Formula & Symmetry & System & Theory & O–W bond length at the defect [Å] \\
\hline
ZrHfO4 & Pc & complex of the oxygen self-interstitial and a substitutional tungsten impurity at the hafnium site, polar orthorhombic phase, alternating Hf and Zr (001) planes, 0 charge state, 3-fold coordinated O site, C1 symmetry & HSE06 at r2SCAN's lattice & 1.812 \\